diamond cubic Si (Fd-3m), C-F pair (C_{Si}–Fᵢ), μ_tot(q = 0) = 1 μB, μ_tot(q = -1) = 0 μB, q = -1 in a metastable atomic configuration by HSE06 + one-dimensional multiphonon theory (remark: one charge is never the lowest (negative U); one charge would lose its carrier to a band; such values missed their lab check badly, and real capture can be far faster) => electron capture cross section by direct multiphonon emission at room temperature for the defect in charge state 0 2.2e-16 cm², electron capture cross section by direct multiphonon emission at 150 K for the defect in charge state 0 9.7e-18 cm², electron capture cross section by direct multiphonon emission at 450 K for the defect in charge state 0 5.7e-16 cm², direct multiphonon rate coefficient for electron capture at room temperature into the defect with initial charge q = 0 4.5e-09 cm³/s, Eσ for electron capture near 300 K, initial charge state q = 0 0.08 eV
zinc-blende SiC, Mg replacing Si (MgSi), total magnetization (μB): 1 for q = -1, 0 for q = -2 by HISS + one-dimensional multiphonon theory with HSE06 coupling (remark: from an extrapolated curve; other routes probably dominate; such values missed their lab check badly, and real capture can be far faster) => hole capture cross section by direct multiphonon emission at room temperature for the defect in charge state -2 4.3e-17 cm²
tetragonal SrTiO3 (I4/mcm), Ag on Ti's site, net spin 0 μB at charge +1 and 1 μB at charge 0 by HSE06 + one-dimensional multiphonon theory (remark: the same atoms are lower as another defect; one charge is never the lowest (negative U); the carrier changes its orbital on the way; depends on the cell's size; may include a distortion of the host itself; from an extrapolated curve; other routes probably dominate; such values missed their lab check badly, and real capture can be far faster) => electron capture cross section by direct multiphonon emission at room temperature for the defect in charge state +1 1e-19 cm², electron capture cross section by direct multiphonon emission at 150 K for the defect in charge state +1 4.9e-20 cm², electron capture cross section by direct multiphonon emission at 450 K for the defect in charge state +1 2.6e-19 cm², direct multiphonon rate coefficient for electron capture at room temperature into the defect with initial charge q = +1 1.1e-12 cm³/s, Eσ for electron capture near 300 K, initial charge state q = +1 0.05 eV
InGaZnO4 (P2/m), Ga on Zn's site next to W on In's site, with its cations ordered, on the In site with 6 O neighbours at a mean 2.19 Å, net spin 1 μB at charge +3 and 2 μB at charge +2 by HISS + one-dimensional multiphonon theory with HSE06 coupling (remark: the pair isn't bound at some charges; the carrier changes its orbital on the way; from an extrapolated curve; near or past the s-wave limit, so it only shows fast capture; such values missed their lab check badly, and real capture can be far faster) => electron capture cross section by direct multiphonon emission at room temperature for the defect in charge state +3 4.6e-13 cm²
rutile TiO2 (P42/mnm), Al on Ti's site, net spin 2 μB at charge +1 and 1 μB at charge 0 by HSE06 + one-dimensional multiphonon theory (remark: the carrier changes its orbital on the way; depends on the cell's size; from an extrapolated curve; other routes probably dominate; such values missed their lab check badly, and real capture can be far faster) => electron capture cross section by direct multiphonon emission at room temperature for the defect in charge state +1 1.2e-24 cm², electron capture cross section by direct multiphonon emission at 450 K for the defect in charge state +1 1.2e-23 cm², direct multiphonon rate coefficient for electron capture at room temperature into the defect with initial charge q = +1 1.5e-17 cm³/s
α-Al₂O₃ (R-3c), Ta replacing Al (TaAl), μ_tot(q = -3) = 1 μB, μ_tot(q = -4) = 0 μB, q = -3 in a metastable atomic configuration by HISS + one-dimensional multiphonon theory with HSE06 coupling (remark: one charge is never the lowest (negative U); an unsure charge correction; other routes probably dominate; the repulsion is overstated; such values missed their lab check badly, and real capture can be far faster) => electron capture cross section by direct multiphonon emission at room temperature for the defect in charge state -3 2e-23 cm²
rutile SnO₂ (P4₂/mnm), Ni replacing Sn (NiSn), μ_tot(q = 0) = 0 μB, μ_tot(q = -1) = 1 μB, q = -1 in a metastable atomic configuration by DD-r2SCAN + one-dimensional multiphonon theory with HSE06 coupling (remark: a lower electronic state was found; other routes probably dominate; depends on where the coupling is taken; such values missed their lab check badly, and real capture can be far faster) => hole capture cross section by direct multiphonon emission at room temperature for the defect in charge state -1 5e-20 cm²
C-type Y₂O₃, Co replacing Y (CoY), yttrium site having 6 oxygen neighbours, mean distance 2.28 Å, excess of spin-up over spin-down worth 3 μB at charge -1 and 2 μB at charge -2, charge -1 relaxed to a metastable form by HISS + one-dimensional multiphonon theory with HSE06 coupling (remark: one vibration describes it poorly; such values missed their lab check badly, and real capture can be far faster) => electron capture cross section by direct multiphonon emission at room temperature for the defect in charge state -1 2.6e-19 cm²
wurtzite ZnO (P6₃mc), Os replacing Zn (OsZn), total magnetization (μB): 1 for q = +3, 0 for q = +2 by HISS + one-dimensional multiphonon theory with HSE06 coupling (remark: from an extrapolated curve; other routes probably dominate; the repulsion is overstated; such values missed their lab check badly, and real capture can be far faster) => hole capture cross section by direct multiphonon emission at room temperature for the defect in charge state +2 9.3e-23 cm²
wurtzite AlN, Sc-H pair (Sc_{Al}–Hᵢ), μ_tot(q = +1) = 0 μB, μ_tot(q = 0) = 1 μB, q = 0 in a metastable atomic configuration by HSE06 + one-dimensional multiphonon theory (remark: one charge is never the lowest (negative U); the carrier changes its orbital on the way; from an extrapolated curve; such values missed their lab check badly, and real capture can be far faster) => electron capture cross section by direct multiphonon emission at room temperature for the defect in charge state +1 9e-14 cm², electron capture cross section by direct multiphonon emission at 150 K for the defect in charge state +1 2e-13 cm², electron capture cross section by direct multiphonon emission at 450 K for the defect in charge state +1 5.5e-14 cm², direct multiphonon rate coefficient for electron capture at room temperature into the defect with initial charge q = +1 1.9e-06 cm³/s, Eσ for electron capture near 300 K, initial charge state q = +1 -0.03 eV
zinc-blende ZnS, Cr replacing Zn (CrZn), total magnetization (μB): 3 for q = +1, 4 for q = 0 by HSE06 + one-dimensional multiphonon theory (remark: such values missed their lab check badly, and real capture can be far faster) => hole capture cross section by direct multiphonon emission at room temperature for the defect in charge state 0 5.6e-16 cm², hole capture cross section by direct multiphonon emission at 150 K for the defect in charge state 0 1.9e-16 cm², hole capture cross section by direct multiphonon emission at 450 K for the defect in charge state 0 1e-15 cm², hole capture coefficient Cp at room temperature by direct multiphonon capture, initial charge state 0 6.4e-09 cm³/s, activation energy of the hole capture cross section near 300 K for charge state 0 0.04 eV
beta-Si3N4 (P63/m), vacancy of N next to interstitial H, on the N site with 3 Si neighbours at a mean 1.74 Å, net spin 1 μB at charge -1 and 0 μB at charge -2, in a metastable form at charge -2 by r2SCAN + one-dimensional multiphonon theory with HSE06 coupling (remark: one charge is never the lowest (negative U); such values missed their lab check badly, and real capture can be far faster) => electron capture cross section by direct multiphonon emission at room temperature for the defect in charge state -1 2.3e-19 cm²
ordered Hf₀.₅Zr₀.₅O₂ (Pc), Sc-vacancy pair (ScHf–VO), at an O site coordinated by 2 Hf and 1 Zr (mean distance 2.11 Å), magnetic moment 1 μB in charge state 0 and 0 μB in charge state -1, metastable configuration in charge state -1 by DD-r2SCAN + one-dimensional multiphonon theory with HSE06 coupling (remark: depends on where the coupling is taken; such values missed their lab check badly, and real capture can be far faster) => electron capture cross section by direct multiphonon emission at room temperature for the defect in charge state 0 1.5e-15 cm²
zinc-blende CdTe, Mo replacing Cd (MoCd), total magnetization (μB): 2 for q = +2, 3 for q = +1 by r2SCAN + one-dimensional multiphonon theory with HSE06 coupling (remark: from an extrapolated curve; such values missed their lab check badly, and real capture can be far faster) => hole capture cross section by direct multiphonon emission at room temperature for the defect in charge state +1 7.2e-16 cm²
monoclinic HfO2 (P21/c), Ti on Hf's site next to interstitial Li, net spin 0 μB at charge +1 and 1 μB at charge 0 by HISS + one-dimensional multiphonon theory with HSE06 coupling (remark: from an extrapolated curve; other routes probably dominate; depends on where the coupling is taken; such values missed their lab check badly, and real capture can be far faster) => electron capture cross section by direct multiphonon emission at room temperature for the defect in charge state +1 1.1e-19 cm²
zinc-blende InP, As replacing In (AsIn), total magnetization (μB): 0 for q = +2, 1 for q = +1 by r2SCAN + one-dimensional multiphonon theory with HSE06 coupling (remark: other routes probably dominate; such values missed their lab check badly, and real capture can be far faster) => hole capture cross section by direct multiphonon emission at room temperature for the defect in charge state +1 3.1e-18 cm²
cubic Sc₂O₃, Al replacing Sc (AlSc), Sc sublattice position coordinated by 6 O atoms, mean separation 2.12 Å, total spin magnetization 0 μB (charge state 0), 1 μB (charge state -1) by HISS + one-dimensional multiphonon theory with HSE06 coupling (remark: from an extrapolated curve; such values missed their lab check badly, and real capture can be far faster) => electron capture cross section by direct multiphonon emission at room temperature for the defect in charge state 0 5.3e-19 cm²
wurtzite GaN (P6₃mc), Be-Mg pair (BeGa–MgGa), total magnetization (μB): 1 for q = -1, 0 for q = -2 by HSE06 + one-dimensional multiphonon theory (remark: the pair isn't bound at some charges; from an extrapolated curve; near or past the s-wave limit, so it only shows fast capture; such values missed their lab check badly, and real capture can be far faster) => hole capture cross section by direct multiphonon emission at room temperature for the defect in charge state -2 2.1e-13 cm², hole capture cross section by direct multiphonon emission at 150 K for the defect in charge state -2 3.2e-13 cm², hole capture cross section by direct multiphonon emission at 450 K for the defect in charge state -2 2e-13 cm², hole capture coefficient Cp at room temperature by direct multiphonon capture, initial charge state -2 2.1e-06 cm³/s, activation energy of the hole capture cross section near 300 K for charge state -2 -0.01 eV
bixbyite In₂O₃, Ag replacing In (AgIn), indium site having 6 oxygen neighbours, mean distance 2.18 Å, excess of spin-up over spin-down worth 1 μB at charge +1 and 0 μB at charge 0, charge 0 relaxed to a metastable form by r2SCAN + one-dimensional multiphonon theory with HSE06 coupling (remark: a lower electronic state was found; the host also self-traps holes; from an extrapolated curve; such values missed their lab check badly, and real capture can be far faster) => hole capture cross section by direct multiphonon emission at room temperature for the defect in charge state 0 4.2e-15 cm²
h-BN (P63/mmc), C on B's site, net spin 1 μB at charge 0 and 0 μB at charge -1 by HISS + one-dimensional multiphonon theory with HSE06 coupling (remark: such values missed their lab check badly, and real capture can be far faster) => electron capture cross section by direct multiphonon emission at room temperature for the defect in charge state 0 2.8e-15 cm²
HfSiO₄ (I4₁/amd), Cu replacing Hf (CuHf), total magnetization (μB): 4 for q = +1, 3 for q = 0 by DD-r2SCAN + one-dimensional multiphonon theory with HSE06 coupling (remark: the same atoms are lower as another defect; the spin is unsure; the carrier changes its orbital on the way; a real capture probably passes through an excited state; from an extrapolated curve; near or past the s-wave limit, so it only shows fast capture; such values missed their lab check badly, and real capture can be far faster) => hole capture cross section by direct multiphonon emission at room temperature for the defect in charge state 0 1.6e-14 cm²
wurtzite BeO (P63mc), interstitial H, net spin 0 μB at charge +1 and 1 μB at charge 0, in a metastable form at charge 0 by HISS + one-dimensional multiphonon theory with HSE06 coupling (remark: one charge is never the lowest (negative U); the carrier changes its orbital on the way; from an extrapolated curve; near or past the s-wave limit, so it only shows fast capture; such values missed their lab check badly, and real capture can be far faster) => electron capture cross section by direct multiphonon emission at room temperature for the defect in charge state +1 8.3e-13 cm²
diamond-cubic Ge (Fd-3m), Al-S pair (AlGe–SGe), total magnetization (μB): 0 for q = +1, 1 for q = 0 by HISS + one-dimensional multiphonon theory with HSE06 coupling (remark: from an extrapolated curve; other routes probably dominate; such values missed their lab check badly, and real capture can be far faster) => electron capture cross section by direct multiphonon emission at room temperature for the defect in charge state +1 7.5e-18 cm²
rock-salt MgO, C replacing O (CO), μ_tot(q = +3) = 1 μB, μ_tot(q = +2) = 2 μB, q = +2 in a metastable atomic configuration by HSE06 + one-dimensional multiphonon theory (remark: it has rearranged away from the named sites; one charge is never the lowest (negative U); a lower electronic state was found; from an extrapolated curve; such values missed their lab check badly, and real capture can be far faster) => electron capture cross section by direct multiphonon emission at room temperature for the defect in charge state +3 2.9e-14 cm², electron capture cross section by direct multiphonon emission at 150 K for the defect in charge state +3 2.5e-14 cm², electron capture cross section by direct multiphonon emission at 450 K for the defect in charge state +3 4.3e-14 cm², direct multiphonon rate coefficient for electron capture at room temperature into the defect with initial charge q = +3 5.7e-07 cm³/s, Eσ for electron capture near 300 K, initial charge state q = +3 0.02 eV
Cu₂O (Pn-3m), H interstitial defect (Hᵢ), μ_tot(q = +1) = 0 μB, μ_tot(q = 0) = 1 μB, q = 0 in a metastable atomic configuration by DD-r2SCAN + one-dimensional multiphonon theory with HSE06 coupling (remark: one vibration describes it poorly; from an extrapolated curve; near or past the s-wave limit, so it only shows fast capture; such values missed their lab check badly, and real capture can be far faster) => electron capture cross section by direct multiphonon emission at room temperature for the defect in charge state +1 7.6e-13 cm²
beta-Ga₂O₃, P replacing O (PO), oxygen site having 3 gallium neighbours, mean distance 1.87 Å, excess of spin-up over spin-down worth 1 μB at charge +2 and 0 μB at charge +1, charge +2 relaxed to a metastable form by r2SCAN + one-dimensional multiphonon theory with HSE06 coupling (remark: one charge is never the lowest (negative U); the host also self-traps holes; the repulsion is overstated; such values missed their lab check badly, and real capture can be far faster) => hole capture cross section by direct multiphonon emission at room temperature for the defect in charge state +1 1.1e-21 cm²
cubic diamond (C), Be-O pair (BeC–OC), total magnetization (μB): 1 for q = -1, 0 for q = -2 by r2SCAN + one-dimensional multiphonon theory with HSE06 coupling (remark: such values missed their lab check badly, and real capture can be far faster) => electron capture cross section by direct multiphonon emission at room temperature for the defect in charge state -1 1.3e-18 cm²
monoclinic ZrO₂ (P2₁/c), Au replacing Zr (AuZr), total magnetization (μB): 1 for q = -4, 0 for q = -5 by HSE06 + one-dimensional multiphonon theory (remark: it has rearranged away from the named sites; one charge is never the lowest (negative U); an unsure charge correction; other routes probably dominate; the repulsion is overstated; such values missed their lab check badly, and real capture can be far faster) => electron capture cross section by direct multiphonon emission at room temperature for the defect in charge state -4 1.3e-22 cm², electron capture cross section by direct multiphonon emission at 150 K for the defect in charge state -4 1.7e-24 cm², electron capture cross section by direct multiphonon emission at 450 K for the defect in charge state -4 9.1e-22 cm², direct multiphonon rate coefficient for electron capture at room temperature into the defect with initial charge q = -4 8.5e-16 cm³/s, Eσ for electron capture near 300 K, initial charge state q = -4 0.14 eV